- orthorhombic copper silver selenide [Cmcm]: AFQMC on cohesion (against r2SCAN) auxiliary-field quantum Monte Carlo correction to the cohesive energy -0.10 eV per atom
- trigonal CaBe$_2$P$_2$ [P$\bar{3}$m1]: AFQMC on cohesion (against r2SCAN) auxiliary-field quantum Monte Carlo correction to the cohesive energy -0.10 eV per atom